Task: estimate the r²SCANh result for Mg$_{4}$TaNbN$_{6}$ in Cm, #8 (under biaxial strain of +1.6% in the (100) plane).
Answer: calculated E$_{gap}$ 3.90 eV

Task: estimate the rVV10 result for CrGa$_{2}$S$_{4}$ in P$\bar{3}$m1, #164 (under biaxial strain of +1.5% in the (0001) plane).
Answer: total magnetic moment per atom 0.50 Bohr magnetons per atom

Task: estimate the DFT-r2SCAN result for Ta3In in P4/mmm (+2.4% biaxial strain in the (100) plane, other dimensions held) (remark: without LO-TO splitting).
Answer: maximum zone-center phonon frequency (no LO-TO splitting) 172 cm-1

Task: estimate the DFT (LDA) result for Zn$_{2}$STe in P3m1, #156 (ε = +3% along [0001], all other strain components zero).
Answer: E$_{strained}$ − E$_{unstrained}$ 7.960 meV/atom and tension-positive uniaxial stress 3.584 GPa